First-principles data

| Compound | Space group | System | Functional | Result | measured |
|---|---|---|---|---|---|
| ScI₃ | R-3, No. 148 | (0001) biaxial strain, ε = +1.5% | r2SCAN+D3(BJ) | mean atomic volume 39 A^3/atom | - |
| ordered BeSn₀.₅Ge₀.₅SbAs | C2, No. 5 | - | HISS | theoretical direct band gap 1.082 eV; harmonic mean of the directional hole effective masses 0.163 mₑ | - |
| ordered CdS₀.₂₅Te₀.₇₅ | Pmm2, No. 25 | - | HISS+SOC | theoretical VBM–CBM gap 1.4 eV | - |
| ordered GaTe₀.₂₅Se₀.₇₅ | Pm, No. 6 | - | GW (G₀W₀@PBEsol) | theoretical VBM–CBM gap 1.0 eV | - |
| Na₂In₃Br₄Cl | C2/m, No. 12 | - | PBEsol | mean atomic volume 30 A^3/atom | - |
| Li₂ZnPbO₄ | I-42m, No. 121 | cell parameters taken from Li₂CdPbO₄ | HSE06 | theoretical direct band gap 1.862 eV | - |
| RbSrCO₃F | P-6m2, No. 187 | - | M06-SX | theoretical direct band gap 6.179 eV | - |
| Heusler ScCo₂Sn | - | (001) biaxial strain, ε = -1.5% | r2SCAN+rVV10 | total magnetic moment per atom 0.3 Bohr magnetons per atom | unstrained ScCo2Sn (Fm-3m): saturation moment per atom 0.255 μB (at 4.2 or 5 K) |
| SrRu₂Ga₃ | P6/mmm, No. 191 | - | HSE06 | theoretical VBM–CBM gap 0.0 eV | - |
| ZrSn₂S₂Se₄ | P3m1, No. 156 | - | vdW-DF | theoretical direct band gap 0.848 eV | - |
| ordered InGaTe₀.₅Se₂.₅ | Cm, No. 8 | - | rVV10 | K0 33 GPa | - |
| Cs₃F₂Cl | P-3m1, No. 164 | - | r2SCAN | unit cell dimension a 4.438 Å; unit-cell parameter c 11.10 Å; mass per unit volume 4.144 g cm⁻³; average nearest-neighbor distance 3.106 Å | - |